[PET-MAD-S 1.6 (machine-learned potential)] rhombohedral ordered Ga0.5Al0.5N (R3m), +3% (11-20) biaxial strain, out-of-plane dimension fixed: energy relative to the unstrained cell = 28.69 meV/atom, mean in-plane stress, positive in tension = 13.27 GPa
[GFN1-xTB (tight binding)] beta-Ga2O3, biaxially strained by -1.5% in the (010) plane: energy relative to the unstrained cell = 3.922 meV/atom, mean in-plane stress, positive in tension = -3.838 GPa
[SevenNet-l3i5 (machine-learned potential)] monoclinic ordered Ta0.75Nb0.25NO (Cm), biaxially strained by -3% in the (100) plane: energy relative to the unstrained cell = 22.46 meV/atom, mean in-plane stress, positive in tension = -8.613 GPa
[Tersoff (force field)] monoclinic ordered Ge0.8Si0.2 (C2/m), biaxially strained by +0.8% in the (100) plane: energy relative to the unstrained cell = 1.576 meV/atom, mean in-plane stress, positive in tension = 1.405 GPa